DFT results

According to RPBE, a Si dangling bond (backed by two Si and one Ge, a centre of the Pb family) near the interface of SiO$_{2}$ on Si$_{0.75}$Ge$_{0.25}$(001) with the in-plane lattice parameter of the Si$_{0.75}$Ge$_{0.25}$ fixed to that of Si (0.9 Å into the Si0.75Ge0.25 from interface 1, total charge 0, reaction: Si• + H2S → Si-SH + H) (remark: one path at one site in one model; the released atom ends up bonded, not free; not checked against measurements) has an initial-state energy, E$_{IS}$, with the lone neutral dangling bond and H$_{2}$S in the gas phase as the energy zero of 1.19 eV, a transition-state energy relative to the isolated neutral dangling bond and gas-phase H$_{2}$S of 1.50 eV and a relative energy of the final state (zero: separated neutral dangling bond and H$_{2}$S gas molecule) of 0.78 eV.
According to r2SCAN+rVV10, an As dangling bond (backed by one As, one Ga and one In) near the interface of Al2O3 on As-terminated In0.5Ga0.5As(001) (1.4 Å into the In0.5Ga0.5As from interface 2, the lower As-terminated (001) face of In0.5Ga0.5As against Al2O3, total charge 0, reaction: among the atoms of As• + H2S, a step that forms As-S) (remark: one path at one site in one model; the start was held apart, and is no minimum; not checked against measurements) has an initial-state energy, E$_{IS}$, with the lone neutral dangling bond and H$_{2}$S in the gas phase as the energy zero of -0.54 eV.
According to HSE06, a dangling bond of N3≡Ga• type near the SiO$_{2}$ interface with both polar faces of Al$_{0.25}$Ga$_{0.75}$N (0.6 Å into the Al0.25Ga0.75N from interface 1, the metal face, (0001), of Al0.25Ga0.75N against SiO2, total charge 0, reaction: among the atoms of Ga• + H2S, a step that breaks Ga-O and S-H and forms Al-S, Ga-O and O-H) (remark: one path at one site in one model; not checked against measurements) has an initial-state energy, E$_{IS}$, with the lone neutral dangling bond and H$_{2}$S in the gas phase as the energy zero of -0.11 eV and a relative energy of the final state (zero: separated neutral dangling bond and H$_{2}$S gas molecule) of -0.30 eV.
According to LC-ωPBE, a dangling bond of Si3≡Si• type near the Si(001)/HfO$_{2}$ interface (0.7 Å into the Si from interface 2, the lower (001) face of Si against HfO2, total charge 0, reaction: Si• + H2S → Si-SH + H) (remark: one path at one site in one model; the released atom ends up bonded, not free; the reactants have a lower arrangement; not checked against measurements) has an initial-state energy, E$_{IS}$, with the lone neutral dangling bond and H$_{2}$S in the gas phase as the energy zero of 0.41 eV.